Task: estimate the PET-OMat-S (machine-learned potential) result for Ta3S4 (P63/m).
Answer: B_0 95 GPa

Q: What does PBEsol give for Ba2MgBi2 (Cmc21)?
A: The B_0 is 29 GPa.

Q: What does PET-MAD-S 1.6 (machine-learned potential) give for Y3Pd3ZnCd2 (Amm2)?
A: The B_0 is 79 GPa.

Task: estimate the r²SCAN result for MnRhPtAl (F-43m) (remark: doubtful: the cell is unstable against strain in DFT).
Answer: B_0 197 GPa

Task: estimate the EAM (force field) result for FePt4Pd4 (I4/mmm).
Answer: B_0 266 GPa

Task: estimate the MACE-MPA-0 (machine-learned potential) result for Y2GaSn2 (C2/m).
Answer: B_0 59 GPa

Q: What does PET-MAD-S 1.6 (machine-learned potential) give for InAlBSb3 (Imm2)?
A: The B_0 is 58 GPa.

Task: estimate the HSE06 result for Cd2BiSbO6 (R3).
Answer: B_0 120 GPa

Q: What does PBEsol give for MgGaAlSe2S2 (C2)?
A: The B_0 is 39 GPa.

Q: What does PBEsol give for Pb4SnSe5 (C2/m)?
A: The B_0 is 54 GPa.

Q: What does PET-MAD-S 1.6 (machine-learned potential) give for La3Pt4Ga4 (Immm)?
A: The B_0 is 89 GPa.

Task: estimate the r²SCAN result for MgAlGaSnAs4 (I-4).
Answer: B_0 63 GPa